Simulation summary

Within DFT-r2SCAN, LuHfTaB6 [P6/mmm] is found to have a density ρ of 11.22 g cm⁻³, an E_coh per atom of 7.12 eV per atom and a total density of states (TDOS) at EF of 0.09 per eV per atom.
Sr2CrNbO6 [I4/m] was studied in r²SCAN+rVV10, where its net magnetic moment μ equals 0.00 μB per atom.
Within DFT-PBE, Pa5U2N12 [P-1] is found to have a maximum local moment m_max of 0.33 μB, a μ_0M_s of 0.04 T, a magnitude of the spin polarization at the Fermi level of 99 % and a min(E_non-FM) − EFM of 2 meV per magnetic atom.
Within DFT-r2SCAN, Eu6PbSnO2 [P4/mmm] is found to have a formation energy from the elements of -1.72 eV per atom.
Within r²SCAN+rVV10, Ba3Tb2O5I2 [P42/mnm] is found to have an atomic volume of 22.9 Å3/atom.
K5Au4Cl [R-3m] was studied in DFT-HSE06, where its calculated band gap Eg equals 0.99 eV.
PaPt3 [Pm-3m] was studied in DFT-PBE, where its net magnetic moment μ equals 0.20 μB per atom.
Within r²SCAN+rVV10, Cs2MnZnAs2 [Pccm] is found to have a density ρ of 5.32 g cm⁻³, an energy relative to competing phases of 12 meV/atom and an E_coh per atom of 2.75 eV per atom.